Within r2SCAN meta-GGA, the As7Ga8Sb(1 1 1) surface (F-43m, no. 216) (remark: may be polar) is found to have an E_surf of 1.0 J/m2.

Within r2SCAN meta-GGA, the h-terbium indate(11-20) surface is found to have an E_surf of 1.0 J/m2.

Within r2SCAN meta-GGA, the (20-23) surface of HfTa2 (P63/mmc) is found to have an E_surf of 2.4 J/m2.

Within DFT (PBEsol), the (010) surface of MoO3 (Pbcn) (remark: may be polar) is found to have an E_surf of 1.4 J/m2.

Within r2SCAN+rVV10, the NaNdO12Sr2Ti4(1 1 0) surface (P-42m, no. 111) is found to have an E_surf of 1.4 J/m2.

the Li5MoO5(0 0 1) surface (C2/m, no. 12) was studied in r2SCAN meta-GGA, where its E_surf equals 0.8 J/m2.

Within DFT (PBEsol), the AlNV2(10-12) surface (P6_3/mmc, no. 194) is found to have an E_surf of 2.4 J/m2.

the titanium silicocarbide MAX phase(10-10) surface was studied in r2SCAN meta-GGA, where its E_surf equals 2.1 J/m2.

the GePtTe(1 0 0) surface (P2_13, no. 198) was studied in r2SCAN meta-GGA, where its E_surf equals 0.8 J/m2.

Within r2SCAN meta-GGA, the Ag3Cd2(1 5 1) surface (Fdd2, no. 43) is found to have an E_surf of 0.9 J/m2.

the Mn2PrSi2(0 0 1) surface (I4/mmm, no. 139) was studied in r2SCAN meta-GGA, where its E_surf equals 1.6 J/m2.

The (10-14) surface of calcite CaCO3 (R-3c) was studied in r2SCAN+rVV10, where its E_surf equals 0.6 J/m2. In experiments on the (10-14) surface of CaCO3 (R-3c), the surface energy is 0.23 J/m² (calcite, single crystal, (10-14) face, cleavage).

Within r2SCAN meta-GGA, the Pd6Si(0 0 1) surface (Cmcm, no. 63) is found to have an E_surf of 1.6 J/m2.

Within r2SCAN meta-GGA, the O3PtSr(0 1 0) surface (Cmcm, no. 63) is found to have an E_surf of 1.5 J/m2.

Within r2SCAN+rVV10, a (1 1 1) slab of dihafnium silicide (Hf2Si) (I4/mcm, no. 140) is found to have an E_surf of 2.7 J/m2.

the Ca5O6Sr(1 0 -1) surface (C2/m, no. 12) was studied in r2SCAN meta-GGA, where its E_surf equals 0.7 J/m2.

Within r2SCAN meta-GGA, the Ga2Mg7Pd2(1 1 -4) surface (C2/m, no. 12) is found to have an E_surf of 0.8 J/m2.

Within r2SCAN meta-GGA, the CdRh2S4(1 0 0) surface (Fd-3m, no. 227) is found to have an E_surf of 0.9 J/m2.

Within r2SCAN meta-GGA, the BaF6Mg2(1 1 2) surface (P4/mmm, no. 123) is found to have an E_surf of 0.6 J/m2.

the As3Be2PSn2(1 1 -1) surface (C2, no. 5) was studied in r2SCAN+rVV10, where its E_surf equals 1.0 J/m2.

The (10-10) surface of VIrBe4 (P63mc) was studied in r2SCAN meta-GGA, where its E_surf equals 2.8 J/m2.

Within r2SCAN meta-GGA, a (2 0 1) slab of BST50 (BaSrTi2O6) (P4/mmm, no. 123) is found to have an E_surf of 1.2 J/m2.

the Fe6Ta7(11-20) surface (R-3m, no. 166) was studied in r2SCAN meta-GGA, where its E_surf equals 2.9 J/m2.

the BS3Sc4(2 0 1) surface (Cmmm, no. 65) was studied in r2SCAN meta-GGA, where its E_surf equals 0.8 J/m2.